| Formula | Symmetry | Functional | Remark | Highest phonon wavenumber at q = 0 (without LO–TO splitting) [1/cm] |
|---|---|---|---|---|
| rhombohedral BiAlO3 | R3c | r2SCAN meta-GGA | without LO-TO splitting | 742 |